{"formula": "niobium molybdenum selenide NbMoSe4", "sg": "P-6m2", "xc": "rSCAN", "density of states within about 0.2 eV of the Fermi level [states/eV per atom]": 0.447}
{"formula": "Ta3V3Mn4Ge6", "sg": "P-62m", "xc": "DFT (PBE)", "magnetic moment [μB per atom]": 0.6}
{"formula": "SnSi5", "sg": "P3m1", "xc": "TPSS", "formation energy [eV per atom]": 0.1}
{"formula": "niobium nitride Nb5N6", "sg": "P6_3/mcm", "case": "biaxially strained by -1.6% in the (10-10) plane", "xc": "MACE-MPA-0 (machine-learned potential)", "energy relative to the unstrained cell [meV/atom]": 9.555, "mean in-plane stress, positive in tension [GPa]": -8.626}